Simulation summary

Within r2SCAN, N on O's site near the interface of SiO2 on Si(001) (1.3 Å into the amorphous SiO2 from interface 2, at a site bonded to 2 Si) (remark: one site in one model; shallow levels aren't counted; includes a wider rearrangement of the stack) is found to have a stable charge across the gap of Si of -1 e.